Simulation summary

MoNi2Pt5 (#55) | r²SCAN | modulus of the nickel nuclear quadrupole coupling e²Qq/h 6.75 MHz | highest Ni NQR frequency 3.73 MHz
C8H8FNO (#9) | r²SCAN+rVV10 | modulus of the nitrogen nuclear quadrupole coupling e²Qq/h 3.02 MHz | highest N NQR frequency 2.67 MHz | Vzz(F) 27.2 ×10²¹ V/m² | F quadrupolar asymmetry parameter ηQ 0.15
RbSrZnF6 (Imma) | r²SCAN | modulus of the strontium nuclear quadrupole coupling e²Qq/h 62.4 MHz | highest Sr NQR frequency 10.4 MHz | Vzz(Zn) -8.47 ×10²¹ V/m² | Zn quadrupolar asymmetry parameter ηQ 0.03 | modulus of the zinc nuclear quadrupole coupling e²Qq/h 25.0 MHz | highest Zn NQR frequency 7.50 MHz
SrCaAg4In2 (#166) | r²SCAN | modulus of the calcium nuclear quadrupole coupling e²Qq/h 0.810 MHz | highest Ca NQR frequency 0.173 MHz | Vzz(In) 12.3 ×10²¹ V/m² | In quadrupolar asymmetry parameter ηQ 0.00 | modulus of the indium nuclear quadrupole coupling e²Qq/h 230 MHz | highest In NQR frequency 38.3 MHz
BiScS3 (#161) | r²SCAN | modulus of the scandium nuclear quadrupole coupling e²Qq/h 1.77 MHz | highest Sc NQR frequency 0.380 MHz | Vzz(S) 6.17 ×10²¹ V/m² | S quadrupolar asymmetry parameter ηQ 0.31 | modulus of the sulfur nuclear quadrupole coupling e²Qq/h 10.3 MHz | highest S NQR frequency 5.26 MHz
Ti3SiCN (#164) | r²SCAN | modulus of the nitrogen nuclear quadrupole coupling e²Qq/h 0.116 MHz | highest N NQR frequency 0.087 MHz
Co2HfGa (#123) | r²SCAN | modulus of the hafnium nuclear quadrupole coupling e²Qq/h 89.9 MHz | highest Hf NQR frequency 19.3 MHz | Vzz(Ga) 6.35 ×10²¹ V/m² | Ga quadrupolar asymmetry parameter ηQ 0.00 | modulus of the gallium nuclear quadrupole coupling e²Qq/h 26.2 MHz | highest Ga NQR frequency 13.1 MHz
Zr2Co5GaB2 (#127) | r²SCAN | modulus of the gallium nuclear quadrupole coupling e²Qq/h 18.4 MHz | highest Ga NQR frequency 9.18 MHz | Vzz(B) -0.14 ×10²¹ V/m² | B quadrupolar asymmetry parameter ηQ 0.99 | modulus of the boron nuclear quadrupole coupling e²Qq/h 0.136 MHz | highest B NQR frequency 0.078 MHz
Ba4Se2IBr (#10) | r²SCAN+rVV10 | modulus of the bromine nuclear quadrupole coupling e²Qq/h 4.89 MHz | highest Br NQR frequency 2.48 MHz
La2NiPd3Ga4 (#115) | r²SCAN | modulus of the nickel nuclear quadrupole coupling e²Qq/h 7.24 MHz | highest Ni NQR frequency 3.62 MHz
Li2Ni(CO3)2 (#14) | r²SCAN+U | modulus of the nickel nuclear quadrupole coupling e²Qq/h 3.69 MHz | highest Ni NQR frequency 2.05 MHz | Vzz(C) 3.06 ×10²¹ V/m² | C quadrupolar asymmetry parameter ηQ 0.08
BiIn2Te4 (I4/m) | r²SCAN+rVV10 | modulus of the indium nuclear quadrupole coupling e²Qq/h 46.7 MHz | highest In NQR frequency 7.79 MHz | Vzz(Te) -18.4 ×10²¹ V/m² | Te quadrupolar asymmetry parameter ηQ 0.49